Computed values

Hf$_5$Sn$_3$S (space group P6$_3$/mcm); DFT-r2SCAN; Hf 5d contribution to N(E$_F$) in states per eV per Hf atom 0.59; Sn 5s contribution to N(E$_F$) in states per eV per Sn atom 0.004; Sn 5p contribution to N(E$_F$) in states per eV per Sn atom 0.069; S 3p contribution to N(E$_F$) in states per eV per S atom 0.055
Mn$_3$Co (space group P4/mmm); DFT-r2SCAN; Mn 3d contribution to N(E$_F$) in states per eV per Mn atom 0.30; Co 3d contribution to N(E$_F$) in states per eV per Co atom 0.092
Ni$_5$SiSb (space group P4/mmm); DFT-r2SCAN; Ni 3d contribution to N(E$_F$) in states per eV per Ni atom 0.46; Si 3p contribution to N(E$_F$) in states per eV per Si atom 0.11; Sb 5s contribution to N(E$_F$) in states per eV per Sb atom 0.026; Sb 5p contribution to N(E$_F$) in states per eV per Sb atom 0.47
Ba$_3$Sr$_4$Ag$_2$ (space group C2/m); DFT-r2SCAN; Ba 5d contribution to N(E$_F$) in states per eV per Ba atom 0.88; Sr 4d contribution to N(E$_F$) in states per eV per Sr atom 0.53; Ag 4d contribution to N(E$_F$) in states per eV per Ag atom 0.020
MnAu$_6$Zn$_5$ (space group P2/m); DFT-r2SCAN; Mn 3d contribution to N(E$_F$) in states per eV per Mn atom 0.39; Au 5d contribution to N(E$_F$) in states per eV per Au atom 0.060; Zn 3d contribution to N(E$_F$) in states per eV per Zn atom 0.005
HfFeCo$_2$B (space group P4/mmm); DFT-r2SCAN; Hf 5d contribution to N(E$_F$) in states per eV per Hf atom 0.13; Fe 3d contribution to N(E$_F$) in states per eV per Fe atom 0.46; Co 3d contribution to N(E$_F$) in states per eV per Co atom 0.62; B 2p contribution to N(E$_F$) in states per eV per B atom 0.20
ZrCoNiAl (space group F$\bar{4}$3m); DFT-r2SCAN; Zr 4d contribution to N(E$_F$) in states per eV per Zr atom 0.29; Co 3d contribution to N(E$_F$) in states per eV per Co atom 0.10; Ni 3d contribution to N(E$_F$) in states per eV per Ni atom 0.12; Al 3p contribution to N(E$_F$) in states per eV per Al atom 0.14
Sc$_6$PSe$_5$ (space group C2/m); DFT-r2SCAN; Sc 3d contribution to N(E$_F$) in states per eV per Sc atom 0.85; P 3p contribution to N(E$_F$) in states per eV per P atom 0.017; Se 4p contribution to N(E$_F$) in states per eV per Se atom 0.050
Ti$_8$Sn$_4$ON$_3$ (space group P$\bar{3}$m1); DFT-r2SCAN; Ti 3d contribution to N(E$_F$) in states per eV per Ti atom 1.31; Sn 5s contribution to N(E$_F$) in states per eV per Sn atom 0.035; Sn 5p contribution to N(E$_F$) in states per eV per Sn atom 0.23; O 2p contribution to N(E$_F$) in states per eV per O atom 0.12; N 2p contribution to N(E$_F$) in states per eV per N atom 0.068
Mg3ZrPd12 (space group P4/mmm); DFT-r2SCAN; Zr 4d contribution to N(E$_F$) in states per eV per Zr atom 0.59; Pd 4d contribution to N(E$_F$) in states per eV per Pd atom 0.78
InGa$_2$Ge$_2$ (space group I4/mmm); DFT-r2SCAN; In 5s contribution to N(E$_F$) in states per eV per In atom 0.091; In 5p contribution to N(E$_F$) in states per eV per In atom 0.30; Ga 4s contribution to N(E$_F$) in states per eV per Ga atom 0.10; Ga 4p contribution to N(E$_F$) in states per eV per Ga atom 0.21; Ge 4s contribution to N(E$_F$) in states per eV per Ge atom 0.060; Ge 4p contribution to N(E$_F$) in states per eV per Ge atom 0.20
Sc4Au3Ga (space group R-3m); DFT-r2SCAN; Sc 3d contribution to N(E$_F$) in states per eV per Sc atom 0.81; Au 5d contribution to N(E$_F$) in states per eV per Au atom 0.097; Ga 4s contribution to N(E$_F$) in states per eV per Ga atom 0.029; Ga 4p contribution to N(E$_F$) in states per eV per Ga atom 0.31
Y$_2$Pd$_3$PtAl$_4$ (space group P$\bar{4}$m2); DFT-r2SCAN; Y 4d contribution to N(E$_F$) in states per eV per Y atom 1.07; Pd 4d contribution to N(E$_F$) in states per eV per Pd atom 0.28; Pt 5d contribution to N(E$_F$) in states per eV per Pt atom 0.38; Al 3p contribution to N(E$_F$) in states per eV per Al atom 0.61
Cr3(P2O7)2 (space group P21/c); r2SCAN+U; Cr 3d contribution to N(E$_F$) in states per eV per Cr atom 0.93; P 3p contribution to N(E$_F$) in states per eV per P atom 0.011; O 2p contribution to N(E$_F$) in states per eV per O atom 0.040
Co$_3$Ni$_3$Si$_2$ (space group R3m); DFT-r2SCAN; Co 3d contribution to N(E$_F$) in states per eV per Co atom 0.98; Ni 3d contribution to N(E$_F$) in states per eV per Ni atom 1.04; Si 3p contribution to N(E$_F$) in states per eV per Si atom 0.24
CaPd$_2$Zn$_4$ (space group P4$_2$/mnm); DFT-r2SCAN; Ca 3d contribution to N(E$_F$) in states per eV per Ca atom 0.29; Pd 4d contribution to N(E$_F$) in states per eV per Pd atom 0.13; Zn 3d contribution to N(E$_F$) in states per eV per Zn atom 0.007
Sr2Ru2GeN (space group Immm); DFT-r2SCAN; Sr 4d contribution to N(E$_F$) in states per eV per Sr atom 0.22; Ru 4d contribution to N(E$_F$) in states per eV per Ru atom 0.74; Ge 4s contribution to N(E$_F$) in states per eV per Ge atom 0.025; Ge 4p contribution to N(E$_F$) in states per eV per Ge atom 0.25; N 2p contribution to N(E$_F$) in states per eV per N atom 0.26
Ni$_2$PtSn (space group Fm$\bar{3}$m); DFT-r2SCAN; Ni 3d contribution to N(E$_F$) in states per eV per Ni atom 0.63; Pt 5d contribution to N(E$_F$) in states per eV per Pt atom 0.40; Sn 5s contribution to N(E$_F$) in states per eV per Sn atom 0.046; Sn 5p contribution to N(E$_F$) in states per eV per Sn atom 0.29
BaSrNiGe (space group R3m); r2SCAN+rVV10; Ba 5d contribution to N(E$_F$) in states per eV per Ba atom 0.63; Sr 4d contribution to N(E$_F$) in states per eV per Sr atom 0.53; Ni 3d contribution to N(E$_F$) in states per eV per Ni atom 0.70; Ge 4s contribution to N(E$_F$) in states per eV per Ge atom 0.028; Ge 4p contribution to N(E$_F$) in states per eV per Ge atom 0.68
TiFe3Ni12 (space group P4/mmm); DFT-r2SCAN; Ti 3d contribution to N(E$_F$) in states per eV per Ti atom 0.33; Fe 3d contribution to N(E$_F$) in states per eV per Fe atom 0.23; Ni 3d contribution to N(E$_F$) in states per eV per Ni atom 0.62
Y6Si2BiSe3 (space group C2/m); r2SCAN+rVV10; Y 4d contribution to N(E$_F$) in states per eV per Y atom 0.30; Si 3p contribution to N(E$_F$) in states per eV per Si atom 0.083; Bi 6s contribution to N(E$_F$) in states per eV per Bi atom 0.001; Bi 6p contribution to N(E$_F$) in states per eV per Bi atom 0.086; Se 4p contribution to N(E$_F$) in states per eV per Se atom 0.040
LaInBi$_3$ (space group P2$_1$/m); r2SCAN+rVV10; La 5d contribution to N(E$_F$) in states per eV per La atom 0.23; La 4f contribution to N(E$_F$) in states per eV per La atom 0.081; In 5s contribution to N(E$_F$) in states per eV per In atom 0.14; In 5p contribution to N(E$_F$) in states per eV per In atom 0.15; Bi 6s contribution to N(E$_F$) in states per eV per Bi atom 0.021; Bi 6p contribution to N(E$_F$) in states per eV per Bi atom 0.28
Pd$_3$AgB (space group Amm2); DFT-r2SCAN; Pd 4d contribution to N(E$_F$) in states per eV per Pd atom 0.23; Ag 4d contribution to N(E$_F$) in states per eV per Ag atom 0.064; B 2p contribution to N(E$_F$) in states per eV per B atom 0.31
RhIr$_2$Cu (space group C2/m); DFT-r2SCAN; Rh 4d contribution to N(E$_F$) in states per eV per Rh atom 0.83; Ir 5d contribution to N(E$_F$) in states per eV per Ir atom 0.77; Cu 3d contribution to N(E$_F$) in states per eV per Cu atom 0.26